Computed values

| crystal | space group | case | method | result |
|---|---|---|---|---|
| Mg2V2O7 | P-1 | native O interstitial, under the most favorable growth conditions for the defect | r2SCAN with HSE06 band edges | formation energy in the +2 charge state with the Fermi level at the valence band maximum -0.11 eV; formation energy in the +1 charge state with the Fermi level at the valence band maximum 0.94 eV; formation energy in the 0 charge state with the Fermi level at the valence band maximum 2.48 eV; formation energy in the -1 charge state with the Fermi level at the valence band maximum 5.38 eV; formation energy in the -2 charge state with the Fermi level at the valence band maximum 8.07 eV |
| benitoite-type BaSnSi3O9 | - | Ba vacancy migration, ion charge: 2, path: the easiest | HSE06 on a learned potential's paths | E_mig 1.62 eV |